Aluminum incorporated on the chromium sublattice in cubic CrIr3 (Pm-3m) (1 in every 8 substituted) was studied in HSE, where its density of states within about 0.4 eV of the Fermi energy equals 0.531 states/eV per atom, its spin polarization near the Fermi level equals 34.73 %, its total spin moment per cell equals 9.366 Bohr magnetons and its largest local spin magnetic moment μ_spin equals 3.005 Bohr magnetons.

Lutetium incorporated on the niobium sublattice in tetragonal NbIr (P4/mmm) (6.25% Lu-doped) was studied in GGA-PBEsol, where its density of states within about 0.4 eV of the Fermi energy equals 0.827 states/eV per atom.

Within v2-sregTM, orthorhombic Mg3MoN3 (Cmcm) is found to have a density of states within about 0.4 eV of the Fermi energy of 0.142 states/eV per atom.

Zinc incorporated on the niobium sublattice (5-fold site) in γ-Nb4N3 (I4/mmm) (1 in every 20 substituted) was studied in r²SCAN+SOC, where its density of states within about 0.4 eV of the Fermi energy equals 0.380 states/eV per atom.

Within r²SCAN, cubic HfMoFe4 (F-43m) is found to have a density of states within about 0.4 eV of the Fermi energy of 0.764 states/eV per atom, a spin polarization near the Fermi level of 40.65 % and a largest local spin magnetic moment μ_spin of 2.587 Bohr magnetons.

cubic ordered Pd3Al0.5In0.5 (Fm-3m) was studied in LDA, where its density of states within about 0.4 eV of the Fermi energy equals 0.775 states/eV per atom.

Within LDA, zinc incorporated on the copper sublattice in tetragonal CuSn2S4 (I41/amd) (1 in every 4 substituted) is found to have a density of states within about 0.4 eV of the Fermi energy of 0.387 states/eV per atom.

Within r²SCAN+SOC, monoclinic Sc3TaNb2C6 (C2/m) is found to have a density of states within about 0.4 eV of the Fermi energy of 0.144 states/eV per atom.

Within rev-vdW-DF2, a neutral V vacancy (next to 8 V) in V8Rh (I4/mmm) (27-atom cell) is found to have a density of states within about 0.4 eV of the Fermi energy of 1.165 states/eV per atom.

Within GGA-PBEsol, gallium incorporated on the aluminum sublattice in tetragonal LaZnAl (P4/nmm) (1 in every 8 substituted) is found to have a density of states within about 0.4 eV of the Fermi energy of 0.815 states/eV per atom.

rhombohedral RuPt2Al4 (R-3m) was studied in HSE, where its density of states within about 0.4 eV of the Fermi energy equals 0.226 states/eV per atom.

Chlorine incorporated on the selenium sublattice (next to 3 Ba and 3 La) in trigonal BaLa2Se3 (P-3m1) (1 in every 12 substituted) was studied in r²SCAN+SOC, where its density of states within about 0.4 eV of the Fermi energy equals 0.498 states/eV per atom.

Hf4AuS8 (F-43m) was studied in HSE, where its density of states within about 0.4 eV of the Fermi energy equals 0.250 states/eV per atom.

A neutral S-on-W antisite (site 2 of 2) in Nb2W2S7Te (P3m1) (36-atom cell) was studied in rVV10 (remark: doubtful: the cells may differ in a second way, such as a distortion that only some of them made, so their differences needn't come from the stated change), where its density of states within about 0.4 eV of the Fermi energy equals 0.409 states/eV per atom.

A neutral germanium-site vacancy in rhombohedral Ba2NiGe (R3m) (28-atom supercell) was studied in optPBE-vdW, where its density of states within about 0.4 eV of the Fermi energy equals 0.910 states/eV per atom.

RhZnSb (F-43m) was studied in rev-vdW-DF2, where its density of states within about 0.4 eV of the Fermi energy equals 0.560 states/eV per atom.